[r2SCAN + SOC] AgMg2F5 (Cmcm), holes: maximum PF/τ at 300 K = 15 ×10¹⁰ W/(m K² s), maximum PF/τ at 600 K = 23 ×10¹⁰ W/(m K² s), maximum PF/τ at 900 K = 26 ×10¹⁰ W/(m K² s)
[r2SCAN + SOC] ordered AuSe0.5S0.5 (Cm, #8), hole transport (remark: The undoped crystal's own electrons and holes change the coefficient by 10 μV/K or more up to 10¹⁸ per cm³ at 300 K, up to 10¹⁹ at 600 K and up to 10²⁰ at 900 K, and the second set's often at heavier doping and lower temperature too. Those values, of which some even have their sign reversed, hang on the gap, and on giving electrons and holes the same relaxation time. r2SCAN usually makes a gap too narrow. HSE06 gives these bands a gap of 0.55 eV): maximum PF/τ at 300 K = 11 ×10¹⁰ W/(m K² s), maximum PF/τ at 600 K = 29 ×10¹⁰ W/(m K² s), maximum PF/τ at 900 K = 51 ×10¹⁰ W/(m K² s)
[HSE06 + SOC] wolframite-type gallium orthoniobate, conduction-band electrons: maximum PF/τ at 300 K = 16 ×10¹⁰ W/(m K² s), maximum PF/τ at 600 K = 42 ×10¹⁰ W/(m K² s), maximum PF/τ at 900 K = 58 ×10¹⁰ W/(m K² s)
[HSE06 + SOC] Cd2Ba5Sb4O2 (C2/m, #12), hole transport: maximum PF/τ at 300 K = 5.3 ×10¹⁰ W/(m K² s), maximum PF/τ at 600 K = 11 ×10¹⁰ W/(m K² s), maximum PF/τ at 900 K = 17 ×10¹⁰ W/(m K² s)
[r2SCAN + SOC] Al17O21N3 (P1, #1), hole transport (remark: The holes are so heavy that they may hop rather than move in bands, which the calculation assumes): maximum PF/τ at 300 K = 5.3 ×10¹⁰ W/(m K² s), maximum PF/τ at 600 K = 5.3 ×10¹⁰ W/(m K² s), maximum PF/τ at 900 K = 6.0 ×10¹⁰ W/(m K² s)
[r2SCAN + SOC] Ag2ZnSiTe4 (I-42m), electrons (remark: The undoped crystal's own electrons and holes change the coefficient by 10 μV/K or more up to 10¹⁸ per cm³ at 600 K and up to 10¹⁹ at 900 K, and the second set's often at heavier doping and lower temperature too. Those values hang on the gap, and on giving electrons and holes the same relaxation time. r2SCAN usually makes a gap too narrow. HSE06 gives these bands a gap of 0.75 eV): maximum PF/τ at 300 K = 4.5 ×10¹⁰ W/(m K² s), maximum PF/τ at 600 K = 17 ×10¹⁰ W/(m K² s), maximum PF/τ at 900 K = 32 ×10¹⁰ W/(m K² s)
[r2SCAN + SOC] cotunnite (PbCl2) (Pnma), holes: maximum PF/τ at 300 K = 16 ×10¹⁰ W/(m K² s), maximum PF/τ at 600 K = 31 ×10¹⁰ W/(m K² s), maximum PF/τ at 900 K = 36 ×10¹⁰ W/(m K² s)
[r2SCAN + SOC] LaY3O6 (lanthanum yttrium oxide) (Ia-3, #206), conduction-band electrons: maximum PF/τ at 300 K = 6.5 ×10¹⁰ W/(m K² s), maximum PF/τ at 600 K = 15 ×10¹⁰ W/(m K² s), maximum PF/τ at 900 K = 20 ×10¹⁰ W/(m K² s)
[HSE06 + SOC] La2AgCuO2S2 (P-4m2), holes: maximum PF/τ at 300 K = 10 ×10¹⁰ W/(m K² s), maximum PF/τ at 600 K = 24 ×10¹⁰ W/(m K² s), maximum PF/τ at 900 K = 36 ×10¹⁰ W/(m K² s)
[HSE06 + SOC] Na2PdH4 (sodium palladium hydride) (I4/mmm, #139), conduction-band electrons: maximum PF/τ at 300 K = 8.7 ×10¹⁰ W/(m K² s), maximum PF/τ at 600 K = 25 ×10¹⁰ W/(m K² s), maximum PF/τ at 900 K = 45 ×10¹⁰ W/(m K² s)
[r2SCAN + SOC] C16H22CdN4O8 (P-1, #2), conduction-band electrons: maximum PF/τ at 300 K = 13 ×10¹⁰ W/(m K² s), maximum PF/τ at 600 K = 20 ×10¹⁰ W/(m K² s), maximum PF/τ at 900 K = 22 ×10¹⁰ W/(m K² s)
[HSE06 + SOC] Mg3Ta6O11 (magnesium tantalum oxide) (P-3m1, #164), hole transport: maximum PF/τ at 300 K = 4.8 ×10¹⁰ W/(m K² s), maximum PF/τ at 600 K = 11 ×10¹⁰ W/(m K² s), maximum PF/τ at 900 K = 16 ×10¹⁰ W/(m K² s)
[r2SCAN + SOC] elpasolite YNaK2F6, hole transport (remark: The holes are so heavy that they may hop rather than move in bands, which the calculation assumes): maximum PF/τ at 300 K = 29 ×10¹⁰ W/(m K² s), maximum PF/τ at 600 K = 30 ×10¹⁰ W/(m K² s), maximum PF/τ at 900 K = 28 ×10¹⁰ W/(m K² s)
[HSE06 + SOC] Cu2SiS3 (Cmc21, #36), hole transport: maximum PF/τ at 300 K = 7.5 ×10¹⁰ W/(m K² s), maximum PF/τ at 600 K = 26 ×10¹⁰ W/(m K² s), maximum PF/τ at 900 K = 45 ×10¹⁰ W/(m K² s)
[r2SCAN + SOC] ordered MgSe0.5S0.5 (R-3m, #166), hole transport: maximum PF/τ at 300 K = 5.5 ×10¹⁰ W/(m K² s), maximum PF/τ at 600 K = 19 ×10¹⁰ W/(m K² s), maximum PF/τ at 900 K = 39 ×10¹⁰ W/(m K² s)
[HSE06 + SOC] lanthanum dimolybdate (P1, #1), conduction-band electrons (remark: The electrons are so heavy that they may hop rather than move in bands, which the calculation assumes): maximum PF/τ at 300 K = 2.1 ×10¹⁰ W/(m K² s), maximum PF/τ at 600 K = 1.7 ×10¹⁰ W/(m K² s), maximum PF/τ at 900 K = 1.9 ×10¹⁰ W/(m K² s)
[r2SCAN + SOC] Ba2ZnF6 (barium zinc fluoride) (Cmce, #64), hole transport (remark: The holes are so heavy that they may hop rather than move in bands, which the calculation assumes): maximum PF/τ at 300 K = 19 ×10¹⁰ W/(m K² s), maximum PF/τ at 600 K = 27 ×10¹⁰ W/(m K² s), maximum PF/τ at 900 K = 30 ×10¹⁰ W/(m K² s)
[r2SCAN + SOC] Ca3SiO4Br2 (P-1, #2), hole transport: maximum PF/τ at 300 K = 9.6 ×10¹⁰ W/(m K² s), maximum PF/τ at 600 K = 14 ×10¹⁰ W/(m K² s), maximum PF/τ at 900 K = 15 ×10¹⁰ W/(m K² s)
[HSE06 + SOC] AuAsO4 (C2/c), electrons: maximum PF/τ at 300 K = 13 ×10¹⁰ W/(m K² s), maximum PF/τ at 600 K = 20 ×10¹⁰ W/(m K² s), maximum PF/τ at 900 K = 20 ×10¹⁰ W/(m K² s)
[HSE06 + SOC] gamma-selenious anhydride, conduction-band electrons: maximum PF/τ at 300 K = 9.2 ×10¹⁰ W/(m K² s), maximum PF/τ at 600 K = 19 ×10¹⁰ W/(m K² s), maximum PF/τ at 900 K = 25 ×10¹⁰ W/(m K² s)
[r2SCAN + SOC] SrAu2SnSe4 (strontium gold tin selenide) (I222, #23), conduction-band electrons (remark: The undoped crystal's own electrons and holes change the coefficient by 10 μV/K or more up to 10¹⁸ per cm³ at 900 K, and the second set's often at heavier doping and lower temperature too. Those values hang on the gap, and on giving electrons and holes the same relaxation time. r2SCAN usually makes a gap too narrow. HSE06 gives these bands a gap of 1.28 eV): maximum PF/τ at 300 K = 12 ×10¹⁰ W/(m K² s), maximum PF/τ at 600 K = 23 ×10¹⁰ W/(m K² s), maximum PF/τ at 900 K = 27 ×10¹⁰ W/(m K² s)
[HSE06 + SOC] GaOF (P41212, #92), hole transport: maximum PF/τ at 300 K = 8.5 ×10¹⁰ W/(m K² s), maximum PF/τ at 600 K = 18 ×10¹⁰ W/(m K² s), maximum PF/τ at 900 K = 20 ×10¹⁰ W/(m K² s)
[r2SCAN + SOC] Ho-Ag-Sn compound HoAgSn (P63mc, #186), conduction-band electrons (remark: The undoped crystal's own electrons and holes change the coefficient by 10 μV/K or more up to 10²¹ per cm³ at 300 K, up to 10²¹ at 600 K and up to 10²¹ at 900 K, and the second set's often at heavier doping and lower temperature too. Those values hang on the overlap, and on giving electrons and holes the same relaxation time. r2SCAN can close a real gap. In the DFT code and without spin-orbit coupling, HSE06 gives these bands no gap): maximum PF/τ at 300 K = 1.8 ×10¹⁰ W/(m K² s), maximum PF/τ at 600 K = 6.8 ×10¹⁰ W/(m K² s), maximum PF/τ at 900 K = 13 ×10¹⁰ W/(m K² s)
[HSE06 + SOC] discandium trisulfide (C2/c, #15), conduction-band electrons: maximum PF/τ at 300 K = 13 ×10¹⁰ W/(m K² s), maximum PF/τ at 600 K = 33 ×10¹⁰ W/(m K² s), maximum PF/τ at 900 K = 53 ×10¹⁰ W/(m K² s)